| formula | space group | method | shear modulus [GPa] | modulus of elasticity [GPa] |
|---|---|---|---|---|
| Ca2PtGa3 | Cm | r²SCAN | 36 | 92 |